Simulation summary

formula & space group & system & method & result & expt. \\
\hline
Bi1 F5 Sn1 & No. 7 & - & r2SCAN+rVV10 & D$_{calc}$ 6.56 g/cc; decomposition energy (negative if stable) 65 meV per atom; E$_{coh}$ per atom 4.00 eV atom⁻¹ & - \\
Mg1 Nb2 Si1 & No. 86 & - & r2SCAN meta-GGA & D$_{calc}$ 5.65 g/cc; decomposition energy (negative if stable) 215 meV per atom; E$_{coh}$ per atom 5.09 eV atom⁻¹; electronic density of states at the Fermi level N(E$_F$) 0.54 per eV per atom & - \\
Cu4 Ge1 O6 & No. 21 & - & r2SCAN+U+rVV10 & D$_{calc}$ 5.72 g/cc & - \\
Bi4 Ca4 Sn1 & No. 218 & - & r2SCAN meta-GGA & D$_{calc}$ 5.98 g/cc; decomposition energy (negative if stable) 71 meV per atom; E$_{coh}$ per atom 3.07 eV atom⁻¹ & - \\
Ni2 O6 Pb1 Ti1 & No. 146 & - & r2SCAN+U & D$_{calc}$ 7.09 g/cc; decomposition energy (negative if stable) 32 meV per atom & - \\
Ni2Pd5Zn & I4/mmm & - & r2SCAN meta-GGA & D$_{calc}$ 10.80 g/cc; decomposition energy (negative if stable) 37 meV per atom; E$_{coh}$ per atom 4.06 eV atom⁻¹; electronic density of states at the Fermi level N(E$_F$) 0.80 per eV per atom & - \\
Ga1 N3 Sc2 & No. 186 & - & r2SCAN meta-GGA & D$_{calc}$ 4.78 g/cc; decomposition energy (negative if stable) 161 meV per atom; E$_{coh}$ per atom 5.72 eV atom⁻¹ & - \\
F3 Fe3 O5 Sn1 & No. 6 & - & r2SCAN+U & D$_{calc}$ 5.18 g/cc; decomposition energy (negative if stable) 27 meV per atom & - \\
Co6 Cr1 Si2 Ti3 & No. 156 & - & r2SCAN meta-GGA & D$_{calc}$ 6.86 g/cc; decomposition energy (negative if stable) 111 meV per atom; E$_{coh}$ per atom 5.02 eV atom⁻¹; electronic density of states at the Fermi level N(E$_F$) 0.65 per eV per atom & - \\
La8Ag35In13 & Pm & no spin & r2SCAN meta-GGA & D$_{calc}$ 8.86 g/cc; E$_{coh}$ per atom 3.18 eV atom⁻¹; electronic density of states at the Fermi level N(E$_F$) 0.341 per eV per atom & - \\
Fe1 Ir3 & No. 194 & - & r2SCAN meta-GGA & D$_{calc}$ 19.09 g/cc; decomposition energy (negative if stable) 40 meV per atom; E$_{coh}$ per atom 6.58 eV atom⁻¹; electronic density of states at the Fermi level N(E$_F$) 0.78 per eV per atom & Fe1 Ir3 (chengdeite, Pm-3m): density 19.3 g/cm³ (X-ray density) \\
Al3 O4 & No. 1 & - & r2SCAN meta-GGA & D$_{calc}$ 3.63 g/cc; decomposition energy (negative if stable) 70 meV per atom; E$_{coh}$ per atom 6.24 eV atom⁻¹; electronic density of states at the Fermi level N(E$_F$) 0.04 per eV per atom & - \\
In1 Sb2 Sc1 & No. 6 & no spin & r2SCAN+rVV10 & D$_{calc}$ 5.67 g/cc; E$_{coh}$ per atom 3.70 eV atom⁻¹; electronic density of states at the Fermi level N(E$_F$) 0.173 per eV per atom & - \\
RhInSb2 & C2/c & - & r2SCAN+rVV10 & D$_{calc}$ 8.08 g/cc; decomposition energy (negative if stable) 65 meV per atom; E$_{coh}$ per atom 3.87 eV atom⁻¹; electronic density of states at the Fermi level N(E$_F$) 0.22 per eV per atom & - \\
Hf1 Pt1 Si1 & No. 62 & - & r2SCAN meta-GGA & D$_{calc}$ 13.89 g/cc; decomposition energy (negative if stable) -97 meV per atom; E$_{coh}$ per atom 6.73 eV atom⁻¹; electronic density of states at the Fermi level N(E$_F$) 0.07 per eV per atom & - \\
Z phase (CrNbN) & - & - & r2SCAN meta-GGA & D$_{calc}$ 7.78 g/cc; E$_{coh}$ per atom 5.73 eV atom⁻¹; electronic density of states at the Fermi level N(E$_F$) 0.406 per eV per atom & - \\
B1 Ir2 Sc6 & No. 225 & - & r2SCAN meta-GGA & D$_{calc}$ 6.53 g/cc; decomposition energy (negative if stable) 460 meV per atom; E$_{coh}$ per atom 5.27 eV atom⁻¹; electronic density of states at the Fermi level N(E$_F$) 1.03 per eV per atom & - \\
O4 Pt1 Si1 & No. 63 & - & r2SCAN meta-GGA & D$_{calc}$ 7.34 g/cc; decomposition energy (negative if stable) 240 meV per atom; E$_{coh}$ per atom 5.20 eV atom⁻¹ & - \\
Bi1 Si1 Te3 & No. 148 & - & r2SCAN+rVV10 & D$_{calc}$ 6.12 g/cc; decomposition energy (negative if stable) -39 meV per atom; E$_{coh}$ per atom 3.20 eV atom⁻¹ & - \\
Al2 Cu1 Ni4 Ta1 Zn2 & No. 166 & - & r2SCAN meta-GGA & D$_{calc}$ 8.84 g/cc; decomposition energy (negative if stable) 29 meV per atom; E$_{coh}$ per atom 4.44 eV atom⁻¹; electronic density of states at the Fermi level N(E$_F$) 0.44 per eV per atom & - \\
Sb5 Sn3 Ti1 & No. 6 & - & DFT (PBEsol) & D$_{calc}$ 7.04 g/cc; electronic density of states at the Fermi level N(E$_F$) 0.39 per eV per atom & - \\
Mn1 O6 Os2 & No. 12 & - & r2SCAN meta-GGA & D$_{calc}$ 9.85 g/cc; E$_{coh}$ per atom 5.42 eV atom⁻¹; electronic density of states at the Fermi level N(E$_F$) 0.22 per eV per atom & - \\
Au2 Mn1 Zr1 & No. 11 & - & r2SCAN meta-GGA & D$_{calc}$ 12.38 g/cc; decomposition energy (negative if stable) 108 meV per atom; E$_{coh}$ per atom 4.37 eV atom⁻¹; electronic density of states at the Fermi level N(E$_F$) 0.45 per eV per atom & - \\
Ge6 Ni1 & No. 164 & no spin & r2SCAN meta-GGA & D$_{calc}$ 5.76 g/cc; E$_{coh}$ per atom 4.03 eV atom⁻¹; electronic density of states at the Fermi level N(E$_F$) 0.154 per eV per atom & - \\
Cu1 La2 O5 Sr1 & No. 12 & - & r2SCAN meta-GGA & D$_{calc}$ 6.22 g/cc; decomposition energy (negative if stable) 29 meV per atom; E$_{coh}$ per atom 5.97 eV atom⁻¹ & - \\
La3 Ni26 & No. 164 & - & r2SCAN meta-GGA & D$_{calc}$ 8.63 g/cc; decomposition energy (negative if stable) 48 meV per atom; E$_{coh}$ per atom 4.68 eV atom⁻¹; electronic density of states at the Fermi level N(E$_F$) 0.81 per eV per atom & - \\
La2 Mn1 O6 Sr1 & No. 62 & - & r2SCAN+U & D$_{calc}$ 6.18 g/cc; decomposition energy (negative if stable) 57 meV per atom & - \\
Hf1 N3 Ni1 Y1 & No. 62 & - & r2SCAN meta-GGA & D$_{calc}$ 8.95 g/cc; decomposition energy (negative if stable) 17 meV per atom; E$_{coh}$ per atom 6.29 eV atom⁻¹; electronic density of states at the Fermi level N(E$_F$) 0.02 per eV per atom & - \\
O5 Sc2 Sn1 & No. 14 & - & r2SCAN meta-GGA & D$_{calc}$ 5.29 g/cc; decomposition energy (negative if stable) 47 meV per atom; E$_{coh}$ per atom 6.26 eV atom⁻¹ & - \\
C3 P1 Y5 & No. 55 & - & r2SCAN meta-GGA & D$_{calc}$ 4.87 g/cc; decomposition energy (negative if stable) 12 meV per atom; E$_{coh}$ per atom 5.95 eV atom⁻¹; electronic density of states at the Fermi level N(E$_F$) 0.02 per eV per atom & - \\
Ba2 Ni1 O5 Pd1 & No. 12 & - & r2SCAN+U & D$_{calc}$ 6.06 g/cc; decomposition energy (negative if stable) 53 meV per atom & - \\
Ba1 Se3 Zr1 & No. 36 & - & r2SCAN+rVV10 & D$_{calc}$ 5.47 g/cc; decomposition energy (negative if stable) 74 meV per atom; E$_{coh}$ per atom 5.15 eV atom⁻¹; electronic density of states at the Fermi level N(E$_F$) 0.02 per eV per atom & - \\